DFT results

Calculations on RuN₃O₃I (P6₃mc) with rVV10 yield an E_f of -0.19 eV per atom.

Calculations on SrZrTeO₆ (P312) with SevenNet-l3i5 (machine-learned potential) yield an E_f of -2.32 eV per atom.

With PBEsol, we obtain for RhNiCu₃Al₅ (P4mm) an E_f of -0.48 eV per atom.

With PBEsol, we obtain for ScWCr (Imma) an E_f of 0.11 eV per atom.